compound, space group, method, bulk resistivity times mean free path along the axis where the product is largest [×10⁻¹⁶ Ω m²]
Sr4Ir2In3, "C2/m, no. 12", DFT (r2SCAN), 41.5